{"compound": "calcium manganese zinc phosphide CaMnZnP2", "space_group": "P2/m, No. 10", "method": "DFT (r2SCAN)", "magnetic moment [μB/atom]": 0.00}